DFT results

| formula | system | theory | remark | result |
|---|---|---|---|---|
| α-cristobalite SiO2(101) with 4.9 single silanols per nm² | reaction O-Co(iPr-amd)* + H2O → O-Co(OH)* + HiPr-amd (co-reactant's ligand exchange; following O-H* + Co(iPr-amd)2 → O-Co(iPr-amd)* + HiPr-amd; the grafted Co is bonded to one O and one OH of the surface; iPr-amd = N,N'-diisopropylacetamidinato), 1.63 nm² cell | r²SCAN+rVV10 | this method missed its lab check on barriers; a lower path may exist; the reference surface isn't in its lowest form; the reference surface relaxed to a lower form | activation barrier (from the adsorbed state) 0.26 eV; transition-state energy (relative to the separated reactants) -0.58 eV; reverse barrier (from the adsorbed products) 0.36 eV; overall barrier (largest rise from any state to a later one, desorption included) 1.89 eV |
| β-Si3N4(0001) with 6.0 × 10¹⁴ NH2/cm² and 6.0 × 10¹⁴ NH/cm² | etch step (*N)2GeF2 + HF(g) + H2O(g) → (*N)GeF3···*NH + H2O(g) (HF adding across the Ge-N back bond, with H2O as the proton's relay; once the site has reacted with 1 HF; Ge in place of the reacting Si atom; the site also has a dative bond to *NH2), lateral cell size: 1.50 nm² | RPBE//r²SCAN+rVV10 | r2SCAN+rVV10 missed its lab check on barriers; a higher saddle may lie on the way | activation barrier (from the adsorbed state) 1.21 eV |
| H-terminated Si(100)-(2×1) (one H per dimer atom) | etch step (*Si)2(*SiH)SnH + H(g) → (*Si)2SnH2 + *SiH• (H• breaking the Sn-Si dimer bond, from the Sn side; Sn in place of the reacting Si atom), lateral cell size: 1.18 nm² | r²SCAN+rVV10 | this method missed its lab check on barriers; for an etchant aimed at that atom, though a free one may go elsewhere; no saddle was found; semilocal DFT tends to lower or remove radicals' barriers | activation barrier (from the start of the path) 0.00 eV |
| Ge(001)-(2×1), bare except at the reaction site | reaction CH(CH3)2* → H* + C3H6(g) (β-hydride elimination; the group's β H atom goes to a surface Ge atom that is two bonds from its site) at the two atoms of one dimer (Ge-CH(CH3)2 and Ge-H), 2.56 nm² simulation cell | r²SCAN+rVV10 | not checked against measurements | activation barrier 1.77 eV; reverse barrier (from the adsorbed products) 0.73 eV; overall barrier (largest rise from any state to a later one, desorption included) 1.91 eV |